Formula; Space group; Functional; Result
orthorhombic Fe₂Ni₆Pd₃Pt; Pmm2; MACE-MPA-0 (machine-learned potential); "polycrystalline shear modulus in the Voigt-Reuss-Hill approximation 79.05 GPa; VRH-averaged elastic modulus E 208.4 GPa; Poisson's ratio (Voigt–Reuss–Hill average) 0.318; longitudinal sound velocity vl (polycrystalline) 5.281 km/s; vt (polycrystal) 2.729 km/s; θD from elastic constants 389.3 K"
monoclinic Ge₄HfSi₄Ti₃; C2; r²SCAN; average volume per atom 15.4 Å³/atom